Simulation summary

With hybrid DFT (HSE06), we obtain for an isolated sheet of hafnium pentatelluride (remark: doubtful: the step to a band edge, which was taken from another method's bands, may not hold here) a calculated band gap of 0.00 eV.
Calculations on S in P3121 (+1.5% biaxial strain in the (0001) plane) with GW (G0W0@PBEsol) yield a calculated band gap of 3.18 eV. Measurements on unstrained S (native sulfur, Fddd) find a band gap of 2.6 eV (approximate).
Calculations on beryllium carbide in Fm-3m, no. 225 (+1.6% biaxial strain in the (110) plane) with HSE06@PBE yield a calculated band gap of 1.79 eV.
Calculations on SnO2 in P3121 with hybrid DFT (HSE06) yield a calculated band gap of 3.43 eV. Measurements on SnO2 (rutile, P42/mnm) find a band gap of 3.59 eV (direct forbidden).